Li3VF6 (space group C2/c) by TASK → maximum spin magnetic moment on a single atom 1.966 Bohr magnetons
monoclinic Fe₅Co₃Pd₂ (space group No. 12) by MACE-MPA-0 (machine-learned potential) → Hill shear modulus 45.54 GPa, E_VRH 125.3 GPa, maximum zone-centre phonon frequency ω_max of the modelled cell 242.5 cm⁻¹, ν_VRH 0.376, polycrystalline longitudinal sound velocity 5.111 km/s, aggregate shear-wave velocity VS 2.276 km/s